{"formula": "Sb segregated at the Σ9 (221)[1-10] symmetric tilt grain boundary in fcc Cu", "case": "0.77 nm² per solute atom", "xc": "DFT (PBEsol)", "remark": "the same calculation in r2SCAN missed its lab check", "segregation energy from a substitutional site in bulk Cu (negative if bound) (most stable site) [eV]": -0.38}